Computed values

neutral B atom interacting with a neutral Co atom in vacuum, lowest-energy state found, separate α and β spatial orbitals by scalar-relativistic MP2 (remark: unlike r2SCAN's) => N_α − N_β at R = 0.2 Å 0.00, N_α − N_β at R = 0.4 Å 0.00, N_α − N_β at R = 0.45 Å 0.00, N_α − N_β at R = 0.5 Å 0.00, N_α − N_β at R = 0.6 Å 0.00, N_α − N_β at R = 1.3 Å 0.00